DFT results

Calculations on C on Si's site next to vanadium (V, which isn't a vacancy) on Si's site in 4H-SiC in P63mc (4H polytype, charge -1, spin 1, on the quasi-cubic site of Si and the quasi-cubic site of Si, about C1 symmetry, nucleus: C with 4 C at 1.61 to 1.68 Å, part of the defect, 3.06 Å from the atom with the most spin) with r²SCAN on HSE06 geometries (remark: in a test radical the isotropic part was over 25% off the all-electron value) yield an A_iso(¹³C) of 23.1 MHz and a dipolar ¹³C hyperfine coupling constant T (A∥ = a_iso + 2T) of 1.13 MHz.
With r²SCAN on HSE06 geometries, we obtain for a pair made of beryllium at a substitutional site and magnesium at a substitutional site (Be_C–Mg_C) in diamond (C) (charge -1, spin 1/2, about Cs symmetry, nucleus: C with 3 C at 1.49 to 1.51 Å and 1 Mg at 1.94 Å, 2.83 Å from the atom with the most spin, mean of 2 alike) (remark: in a test radical the isotropic part was over 25% off the all-electron value) an A_iso(¹³C) of 31.3 MHz and a dipolar ¹³C hyperfine coupling constant T (A∥ = a_iso + 2T) of 12.8 MHz.